Calculated properties

Compound  Symmetry  Theory  Elastic constant C11 [GPa]  Elastic constant C12 [GPa]  Elastic constant C13 [GPa]  Elastic constant C33 [GPa]  Elastic constant C44 [GPa]
TbCdAs  P-6m2  MACE-MPA-0 (machine-learned potential)  86.78  102.3  41.00  110.0  37.41